| compound | space group | system | functional | remark | calculated Eg^dir [eV] | experiment |
|---|---|---|---|---|---|---|
| C7H5P | Pc | - | B1WC | - | 4.315 | - |
| SnHf2S2Se4 | P3m1 | - | MS2 | - | 1.564 | - |
| PbHg2SeTe2 | Cm | - | DFT (PBEsol) | - | 0.716 | - |
| indium(II) selenide (InSe) | C2/m | uniaxial strain ε = -2% along [100] | HSE06+D3 | doubtful: the k-points may have missed a band edge, or a crossing of bands | 2.169 | unstrained InSe (layered): smallest direct gap 1.42 eV (optical) |
| MgCdZn2S4 | R3m | biaxially strained by +0.75% in the (0001) plane | HSE06 hybrid DFT | - | 2.794 | - |
| CsAlTe2 | Immm | under 2 GPa | HSE06 hybrid DFT | - | 2.668 | - |
| Ag3HfF7 | Cm | - | DFT (PBEsol) | - | 1.406 | - |
| Ge3ZnS4 | R-3m | using the Sn3ZnS4 cell parameters | HSE06 hybrid DFT | - | 1.067 | - |